formula & space group & system & functional & remark & energy of formation [eV per atom] & measured \\
\hline
Y2ZrC3 & #164 & - & RPA@r2SCAN & - & -0.43 & - \\
TaVO4 & #26 & - & DFT (LDA) & doubtful: it includes the strain energy of another functional's geometry & -2.83 & - \\
CdHfNbC & #10 & - & hybrid DFT (HSE06) & - & -0.54 & - \\
KLaIn2Cl6 & #146 & - & DFT (r2SCAN) & - & -1.90 & - \\
VMnCoPt & #47 & - & SevenNet-0 (machine-learned potential) & doubtful: it relaxed to a cell whose proportions differ from the given one's by over 8% & -0.21 & - \\
Cu3AsS4 & #7 & - & PET-OMAD-S (machine-learned potential) & - & -0.19 & Cu3AsS4 (phase not stated): formation enthalpy -172.2 kJ/mol, or -0.2231 eV/atom (298 K, EMF) \\
SrPd5 & F-43m & - & RPA@r2SCAN & doubtful: it includes the strain energy of another functional's geometry & -0.25 & - \\
RuNiAu5Al & #25 & - & SevenNet-l3i5 (machine-learned potential) & - & 0.03 & - \\
Sr3Al & #123 & - & DFT (r2SCAN) & - & -0.06 & - \\
La2AsBr2 & #164 & - & MACE-MPA-0 (machine-learned potential) & doubtful: it includes the strain energy of another functional's geometry & -1.92 & - \\
Hf2PdP & #63 & - & DFT (LDA) & doubtful: it includes the strain energy of another functional's geometry & -0.89 & - \\
SrY2S3 & #164 & P-3m1 order with 17% unlike pairs & DFT (PBEsol) & - & -2.16 & - \\